Calculated properties

r²SCAN+rVV10 gives the reaction O-SnMe3* + H2O → O-SnMe2(OH)* + CH4 (co-reactant's ligand exchange; following O-H* + SnMe4 → O-SnMe3* + CH4; the grafted Sn is bonded to one O of the surface) on SiO2(101) (α-cristobalite, 4.9 single silanols/nm²) (1.63 nm² cell) a vacuum-aligned highest occupied eigenvalue of the initial slab of -6.98 eV, a pre-reaction slab LUMO (vs. vacuum) of -1.23 eV and a change in outward dipole moment per cell from the initial surface to the transition state of 0.05 e Å.